Simulation summary

Task: estimate the AMSET without the carriers' screening of phonons (r²SCAN's bands fitted to HSE06's, with spin-orbit coupling) result for cinnabar HgTe (space group P3121) (temperature: 300, bands: hse06, carriers: holes, doping: 19).
Answer: p-type Seebeck coefficient S (10¹⁹ cm⁻³, 300 K, AMSET) 368 μV K⁻¹, maximum p-type power factor at 300 K from AMSET 6.9 μW/(cm K²), doping-optimised p-type AMSET power factor along the most favourable axis at 300 K 7.7 μW/(cm K²), AMSET peak σS² along the most favorable axis divided by σS² along the least favorable axis at equal p-type doping and 300 K 1.5 and p-type zT_max at 300 K for an assumed κ_lat 0.18

Q: What does r²SCANh, of the electrons alone, at long wavelengths give for Cu3SiSe3 (space group R-3)?
A: The double refraction is 0.018 and the refractive index n is 2.648.

Task: estimate the Meep, on r²SCAN with the gap of HSE06 result for β-NaFeO2-type ZnGeN2.
Answer: WGP ER (λ = 193 nm) 22.5 dB and wire-grid polarizer transmittance at 193 nm 15 %

Q: What does DFT-r2SCAN give for Fe7Ga (space group I4/mmm)?
A: The heat of formation is -0.06 eV/atom.

Q: What does DFT-r2SCAN give for TiSiC2 (space group P3m1)?
A: The net magnetization is 0.00 μ_B/atom.

Task: estimate the Meep, on r²SCAN result for Pd19Pt2Au6O30 (space group Immm) (gap: HSE06, wavelength: 193, period: 100, width: 30, height: 150).
Answer: WGP ER (λ = 193 nm) 28.1 dB and wire-grid polarizer transmittance at 193 nm 28 %

Task: estimate the DFT-r2SCAN result for ScPt2B (space group P6222).
Answer: net magnetization 0.00 μ_B/atom

Q: What does r²SCAN+rVV10 give for a TaZn2(2 1 1) slab (space group Fd-3m)?
A: The work function is 4.12 eV.